Calculated properties

Q: What does PBEsol give for an In_Sn center in SnZnCu2Se4 [I-42m, tetragonal] (1 in 4)?
A: The computed HOMO-LUMO gap is 0.000 eV.

Task: estimate the AM05 result for a V_Ge (q = 0) center (site 3 of 7) in ordered Ge0.7Si0.3 [R3m, rhombohedral] (30-atom cell).
Answer: computed HOMO-LUMO gap 0.000 eV

Task: estimate the PBE+D3(BJ) result for a Mo_i (q = 0) center in ordered W0.5Mo0.5O2 [P-6m2, hexagonal] (24-atom cell) (remark: doubtful: the moment doesn't fit the electron count, so bands are partly filled on this k-mesh).
Answer: computed HOMO-LUMO gap 0.000 eV

Q: What does AM05 give for an In_Si center (site 2 of 2) in ordered Si0.5Ge0.5 [P6_3mc, hexagonal] (1 in 16)?
A: The computed HOMO-LUMO gap is 0.000 eV.

Q: What does HSE06 give for a Cu_i (q = 0) center in ZnCaF4 [C2/c, monoclinic] (24-atom cell)?
A: The computed HOMO-LUMO gap is 1.040 eV, the cell spin magnetic moment is 0.999 Bohr magnetons and the largest atomic spin magnetic moment is 0.206 Bohr magnetons.

Q: What does PBE give for a neutral Sn vacancy (6-fold site) in spinel Sn3N4 [Fd-3m] (28-atom cell)?
A: The computed HOMO-LUMO gap is 0.000 eV.

Task: estimate the HSE06 result for a Ge_P center in Al2NP [Cm, monoclinic] (under -2.25% of biaxial strain in the (10-10) plane (on the ordered crystal's own axes), 1 in 8) (remark: doubtful: the moment doesn't fit the electron count, so bands are partly filled on this k-mesh).
Answer: computed HOMO-LUMO gap 0.000 eV, cell spin magnetic moment 0.731 Bohr magnetons and largest atomic spin magnetic moment 0.204 Bohr magnetons

Q: What does LDA give for a neutral P-on-Al antisite in Ga2AlP2As [P3m1] (24-atom cell)?
A: The computed HOMO-LUMO gap is 0.000 eV.

Q: What does PBE give for an O_F center (site 1 of 3) in Ag2Na3F5 [Immm, orthorhombic] (10% O)?
A: The computed HOMO-LUMO gap is 0.110 eV.

Task: estimate the PBE result for a F_i (q = 0) center in AlIn2N3 [P3m1, trigonal] (36-atom cell) (remark: doubtful: the moment doesn't fit the electron count, so bands are partly filled on this k-mesh).
Answer: computed HOMO-LUMO gap 0.000 eV

Q: What does r²SCAN0 give for a V_Al (q = 0) center (site 3 of 3) in Ta3Al3N8 [Pm, monoclinic] (42-atom cell)?
A: The computed HOMO-LUMO gap is 1.752 eV, the cell spin magnetic moment is 3 Bohr magnetons and the largest atomic spin magnetic moment is 0.574 Bohr magnetons.

Task: estimate the mBJ result for a neutral Se vacancy (next to 1 Bi and 5 Sb) in BiSb3Se2Te4 [P1] (30-atom cell).
Answer: computed HOMO-LUMO gap 0.102 eV